First-principles data

## ordered GeTe₀.₅Se₀.₅ in Pm, #6
r2SCAN+rVV10 results
magnetic moment: 0.0 μB/atom